Within r2SCAN meta-GGA, CuZrSnS4 (Imma, #74) is found to have a bandwidth of hyperbolic dispersion of 0.06 eV and an absorptive part ε_2 of the interband dielectric function averaged from 800 to 2500 nm of 4.0.